Calculated properties

## H-covered GaN(0001)-2×2 with N adatoms, neutral O atom on N's site, 1.05 nm² cell
r2SCAN+rVV10 results
remark: this method missed its lab check; includes a rearrangement of the surface; the polar slab has an unscreened field
segregation energy from the sixth atomic layer to an adatom's place (negative if favourable): -0.50 eV

## beta-silicon nitride, C replacing N (CN), energetically preferred configuration in each charge state
HSE06 hybrid DFT results
remark: not checked against measurements
lowest of the three principal elastic dipole components, charge +1, Fermi level pinned to the VBM (positive = lattice dilation): -13.2 eV
middle eigenvalue of the elastic dipole tensor, charge state +1, E$_{F}$ at the valence band maximum (positive for lattice expansion): 9.1 eV
P$_{max}$(q = +1, E$_{F}$ = E$_{VBM}$), largest eigenvalue of the elastic dipole tensor (positive = expansion): 9.1 eV